With SCAN, we obtain for Nb5Ru (space group P4/mmm) an average DOS within approximately ±0.2 eV of the Fermi level of 0.727 states/eV per atom.
Calculations on BaPd2Cd (space group Pmmn) (on the lattice of BaPd2Ga) with AM05 yield an average DOS within approximately ±0.2 eV of the Fermi level of 0.388 states/eV per atom.